Calculated properties

Formula; Symmetry; Method; Remark; Result
AlGaSe₆Zn₃; R3m; BEEF-vdW; without LO-TO splitting; highest optical phonon frequency at Γ 326 cm-1
ordered CuIn₀.₅Ga₀.₅SeS; Fmm2; GGA-PBEsol; -; lowest ω_opt(Γ) (< 0 if imaginary) 58.80 cm-1
AgAuBaMg; R3m; HSEsol; -; "D(E) averaged from about 0.2 eV below to about 0.2 eV above EF 0.438 states/eV per atom; average Fermi velocity 7.102 10⁵ m/s"
BiSb3Se4Te2; Cm; DFT-LDA; -; atomic volume 27.9 Å³ per atom